First-principles data

formula  symmetry  theory  remark  result
Ru2TaSi  No. 139  DFT-r2SCAN  -  per-atom electron population of the occupied Ru(4d) states 7.4; mean energy of the filled ruthenium 4d states measured from the Fermi level -3.32 eV; per-atom electron population of the occupied Ta(5d) states 3.7; mean energy of the filled tantalum 5d states measured from the Fermi level -3.98 eV; per-atom electron population of the occupied Si(3p) states 2.8; mean energy of the filled silicon 3p states measured from the Fermi level -5.09 eV
CaRuRhGe2  No. 119  DFT-r2SCAN  -  ρ × λ (worst axis) 20.0 ×10⁻¹⁶ Ω m²
CaCu2In  Pmma  DFT-r2SCAN  -  reflectivity at 450 nm 55 %; reflectivity at 550 nm 65 %; reflectivity at 633 nm 67 %; reflectivity at 650 nm 66 %
Na3ReO5  P3121  r2SCAN shifted to the HSE06 gap  -  direct absorption edge (α = 1 μm⁻¹) 4.05 eV; computed absorption onset relative to the band gap 0.04 eV; direct absorption edge (α = 10 μm⁻¹) 4.65 eV; α_dir(589 nm) 0.00 per μm; limiting efficiency of a 0.5-micrometre-thick solar cell based on the direct absorption spectrum 0.0 %
Y8CuGa2  No. 12  DFT-r2SCAN  -  shear modulus 24.0 GPa; tensile modulus 62.3 GPa; Poisson ratio 0.30; density ρ 5.11 g cm⁻³; bulk modulus (K) 50.6 GPa; universal anisotropy index A^U 1.0
Mn2Pd9Au  No. 123  DFT-r2SCAN  -  shear modulus 54.2 GPa; tensile modulus 147 GPa; Poisson ratio 0.35; density ρ 11.6 g cm⁻³; bulk modulus (K) 166 GPa; universal anisotropy index A^U 1.1
Zr3Fe2Co  No. 65  DFT-r2SCAN  -  magnetization 0.22 T; degree of spin polarisation at the Fermi energy -3 %
Rb2KYBr6  No. 14  r2SCAN+SOC  -  spin splitting ΔEVB 0.00 meV; k-linear spin-splitting coefficient of the valence band 0.00 eV Å; conduction band spin-splitting energy 0.00 meV; spin-splitting parameter α of the conduction band 0.00 eV Å
MgZrAu4  No. 12  DFT-r2SCAN  -  avg. Im ε_inter for λ from 800 to 2500 nm 22
IrCdTlH6  P312  r2SCAN shifted to the HSE06 gap+SOC  -  computed absorption onset relative to the band gap 1.49 eV; direct absorption edge (α = 10 μm⁻¹) 3.82 eV; α_dir(589 nm) 0.00 per μm; limiting efficiency of a 0.5-micrometre-thick solar cell based on the direct absorption spectrum 2.1 %
Ba4NiTa10O30  C2  r2SCAN+U  -  Ni spin moment magnitude (with SOC) 1.71 Bohr magnetons; total spin moment M_spin with spin–orbit coupling (SOC) 2.00 μB per formula unit
TlMnVBr6  No. 5  r2SCAN+U+rVV10  -  E_hull 43 meV per atom; density ρ 4.67 g cm⁻³; formation enthalpy with spin-orbit coupling -1.045 eV per atom
BaSc2(P2O7)2  No. 2  DFT-HSE06  -  computed min. direct gap 7.19 eV; computed band gap in the presence of spin-orbit coupling 7.14 eV
LaPt3Ge  No. 107  DFT-r2SCAN  -  wavelength of the dip in R(λ) 650 nm; R at the reflectance dip 48 %
CaIn2N2  No. 166  DFT-r2SCAN  -  shear modulus 34.7 GPa; tensile modulus 93.6 GPa; Poisson ratio 0.35; density ρ 6.28 g cm⁻³; bulk modulus (K) 103 GPa; universal anisotropy index A^U 11
δ′-SrSiO3  P21/c  DFT-HSE06  -  computed min. direct gap 6.53 eV; computed band gap in the presence of spin-orbit coupling 6.51 eV
C15H11CrNO3  No. 2  r2SCAN+rVV10  -  formation energy from the elements -0.17 eV per atom
La5AgSe8  No. 82  r2SCAN+rVV10  -  atomic volume 26.2 Å³/atom
Ba2SiS4  No. 40  r2SCAN+rVV10  -  formation energy from the elements -1.85 eV per atom
CeAgNSe  No. 129  DFT-HSE06  -  computed min. direct gap 1.62 eV; computed band gap in the presence of spin-orbit coupling 1.40 eV; computed Eg^dir (with SOC) 1.40 eV
Cu6Au  No. 166  DFT-r2SCAN  -  N(EF) 0.30 per eV per atom
Y4C  No. 164  DFT-r2SCAN  elastically unstable  density ρ 4.40 g cm⁻³
BaFeO4  No. 62  DFT-HSE06  -  computed band gap 3.27 eV
YTaS4  No. 15  r2SCAN+rVV10  -  atomic volume 23.9 Å³/atom